[r2SCAN] HoAsSe (Pnma): D_calc = 8.02 g/cm^3, formation energy ΔE_cp relative to the most competing phases = -30 meV atom⁻¹, Fermi-level density of states = 0.00 per eV per atom
[r2SCAN] CdS₂O₇ (No. 1): D_calc = 3.30 g/cm^3, atomisation energy per atom = 4.09 eV/atom
[PBE] YZn₃ (No. 62): D_calc = 6.39 g/cm^3, formation energy ΔE_cp relative to the most competing phases = -6 meV atom⁻¹, atomisation energy per atom = 2.25 eV/atom, Fermi-level density of states = 0.47 per eV per atom
[r2SCAN] ThTi₂N₄ (No. 19): D_calc = 6.51 g/cm^3, atomisation energy per atom = 6.65 eV/atom
[PBE] LaAu₂ (No. 227): D_calc = 12.82 g/cm^3, formation energy ΔE_cp relative to the most competing phases = 257 meV atom⁻¹, atomisation energy per atom = 4.00 eV/atom, Fermi-level density of states = 1.08 per eV per atom
[r2SCAN] CuAlF₅ (No. 10): D_calc = 3.78 g/cm^3, atomisation energy per atom = 4.67 eV/atom
[PBE] Na₈LiTe (No. 63): D_calc = 1.56 g/cm^3, formation energy ΔE_cp relative to the most competing phases = 41 meV atom⁻¹, atomisation energy per atom = 1.53 eV/atom, Fermi-level density of states = 0.34 per eV per atom
[PBE] Na₃VCl₆ (No. 163): D_calc = 2.17 g/cm^3, formation energy ΔE_cp relative to the most competing phases = 4 meV atom⁻¹, atomisation energy per atom = 3.34 eV/atom
[r2SCAN] CsCl-type LaTl: D_calc = 9.06 g/cm^3, formation energy ΔE_cp relative to the most competing phases = -22 meV atom⁻¹, atomisation energy per atom = 3.54 eV/atom, Fermi-level density of states = 0.72 per eV per atom
[r2SCAN] Hf₃Co₂RhSn₃ (No. 189): D_calc = 11.49 g/cm^3, formation energy ΔE_cp relative to the most competing phases = 30 meV atom⁻¹, atomisation energy per atom = 5.35 eV/atom, Fermi-level density of states = 0.21 per eV per atom
[r2SCAN] MnV₂Te₃ (No. 164): D_calc = 6.20 g/cm^3, atomisation energy per atom = 3.74 eV/atom
[PBE] CeNi₂Al₃ (No. 191): D_calc = 5.73 g/cm^3, formation energy ΔE_cp relative to the most competing phases = -14 meV atom⁻¹, atomisation energy per atom = 4.63 eV/atom, Fermi-level density of states = 0.88 per eV per atom